DFT results

- clean monoclinic HfO2(-111) surface, F atom (bonded to Si; F-Si 1.63 Å) of intact adsorbed SiF4, coverage = 0.76/nm2: r2SCAN ΔSCF on r2SCAN+rVV10 geometries (remark: not checked against measurements; at best metastable, as a reacted form is lower) F 1s binding energy minus that of F bonded to Si in gaseous SiF4 -3.85 eV, initial-state component of the F 1s binding energy shift with respect to F bound to Si in gaseous SiF4 -2.11 eV, final-state term of ΔBE(F 1s) vs. gas-phase SiF4 (reference F bonded to Si) -1.74 eV